Computed values

## *SiCl3F → *SiCl3 + *F on t-WSi2(112) (tetragonal phase, Si-terminated)
r²SCAN+rVV10//rev-vdW-DF2 results
remark: not checked against measurements
reaction energy (each species adsorbed separately): -1.39 eV

## H-covered GaN(0001), with one In atom in the nearest like top site that isn't bonded to the site, reaction H* + H* → H2(g) (recombinative desorption) at two neighbouring top atoms (Ga-H and Ga-H), H coverage of 3/4 monolayer, surface supercell of 1.05 nm²
r²SCAN+rVV10 results
remark: not checked against measurements; a state may be no true minimum
reaction energy (to the adsorbed products, before desorption): 2.20 eV
desorption energy of the gaseous product: 0.21 eV